SevenNet-0 (machine-learned potential) predicts that CuAgRb2Te2 [P-6m2] has a mean atomic volume of 33.9 Å³/atom.

HSE06 predicts that tetragonal TiSrO3 (+1.5% isotropic strain within the (110) plane) has a strain along the (110) plane normal of -0.903 %.